Computed values

Task: estimate the transition-state theory on optB88-vdW//r2SCAN+rVV10 (no better than guessing on published processes) result for the initial uptake of dichlorobis(cyclopentadienyl)hafnium after the inhibitor (dimethylamino)trimethylsilane (100 Pa; a full layer wherever it stays) on pristine Ru(0001) compared to a-HfO$_2$ with a surface OH density of 6.7 per nm² (10 Pa precursor partial pressure) (remark: r2SCAN+rVV10 missed its lab check on sticking probabilities; first steps on ideal surfaces, not a film's selectivity; one patch of a glass that a learned potential made; this approach missed its lab check on selectivity; uptake on HfO2 is rough; uptake on Ru(0001) may be too high).
Answer: log10 of the uptake rate on Ru(0001) over that on HfO2 (150 °C) 17.1 and log10 of the uptake rate on Ru(0001) over that on HfO2 (250 °C) 13.2